Computed values

SbAs2Se6 (#15); r²SCAN+rVV10; rigidity modulus: 18 GPa; tensile modulus: 45 GPa
lithium zirconium sulfide (Li2ZrS3) (#12); r²SCAN; rigidity modulus: 34 GPa; tensile modulus: 83 GPa
TiTaVO6 (Pc); r²SCAN+U; rigidity modulus: 93 GPa; tensile modulus: 244 GPa
CaCeAs2 (R-3m); r²SCAN; rigidity modulus: 37 GPa; tensile modulus: 93 GPa
cesium fluoride (#194); r²SCAN; rigidity modulus: 10 GPa; tensile modulus: 27 GPa; vs measured: CsF (NaCl structure, Fm-3m): shear modulus = 9.61 GPa (polycrystal, 298 K, Voigt-Reuss-Hill average of single-crystal constants, from single-crystal elastic constants), Young's modulus = 25.41 GPa (polycrystal, 298 K, Voigt-Reuss-Hill average of single-crystal constants, from single-crystal elastic constants)
TlTaSe3 (Pnma); r²SCAN+rVV10; rigidity modulus: 17 GPa; tensile modulus: 44 GPa
gold aluminum oxide (AuAlO2) (#131); r²SCAN+rVV10; rigidity modulus: 25 GPa; tensile modulus: 70 GPa
LiBaAlTe3 (Cmcm); r²SCAN; rigidity modulus: 13 GPa; tensile modulus: 33 GPa
Te5Se (P2/c); r²SCAN; rigidity modulus: 6 GPa; tensile modulus: 16 GPa
vanadium pentoxide (#12); r²SCAN+U; rigidity modulus: 35 GPa; tensile modulus: 88 GPa
indium sulfide (In4S3) (#12); r²SCAN; rigidity modulus: 12 GPa; tensile modulus: 31 GPa
La2Ti2O7 (P21); PBEsol; rigidity modulus: 70 GPa; tensile modulus: 181 GPa
Ba3La2Ge2S4 (R-3m); r²SCAN+rVV10; rigidity modulus: 28 GPa; tensile modulus: 72 GPa
lanthanum arsenate (#141); r²SCAN; rigidity modulus: 37 GPa; tensile modulus: 100 GPa
lithium lanthanum aluminum sulfide (Li2LaAlS4) (#121); r²SCAN; rigidity modulus: 31 GPa; tensile modulus: 80 GPa
yttrium oxysulfide (#71); r²SCAN; rigidity modulus: 36 GPa; tensile modulus: 97 GPa
lead antimonide (PbSb) (#194); r²SCAN; rigidity modulus: 15 GPa; tensile modulus: 40.6 GPa
beryllium platinum sulfide (BePtS2) (#131); r²SCAN; rigidity modulus: 43 GPa; tensile modulus: 114 GPa
AgAlGeSe4 (I-4); r²SCAN+rVV10; rigidity modulus: 19 GPa; tensile modulus: 49 GPa
TiFeRhAl (P4/nmm); r²SCAN; rigidity modulus: 137 GPa; tensile modulus: 339 GPa
NdSe2 (P21/c); r²SCAN+rVV10; rigidity modulus: 42 GPa; tensile modulus: 105 GPa
vanadium(II) fluoride (#164); r²SCAN+U+rVV10; rigidity modulus: 27 GPa; tensile modulus: 68 GPa
Mg6PN3 (#206); r²SCAN; rigidity modulus: 59 GPa; tensile modulus: 148 GPa
intermetallic LaPd4Au7Hg (#44); r²SCAN; rigidity modulus: 31 GPa; tensile modulus: 85 GPa
AlSI (P213); r²SCAN; rigidity modulus: 6 GPa; tensile modulus: 15 GPa
potassium sodium lithium arsenide (KNaLiAs) (#11); r²SCAN; rigidity modulus: 8 GPa; tensile modulus: 21 GPa
calcium tungsten boride (CaWB4) (#55); r²SCAN; rigidity modulus: 180 GPa; tensile modulus: 418 GPa
rhombohedral GST124; r²SCAN; rigidity modulus: 18 GPa; tensile modulus: 43 GPa
magnesium rhodium boride (Mg2Rh2B) (#139); PBEsol; rigidity modulus: 77 GPa; tensile modulus: 197 GPa
Ca9Sn3Si4O16I8 (P1); r²SCAN+rVV10; rigidity modulus: 13 GPa; tensile modulus: 33 GPa
Li2Mn2GeAs (#99); r²SCAN; rigidity modulus: 26 GPa; tensile modulus: 64 GPa
yttrium selenide (Y3Se4) (#65); r²SCAN+rVV10; rigidity modulus: 39 GPa; tensile modulus: 97 GPa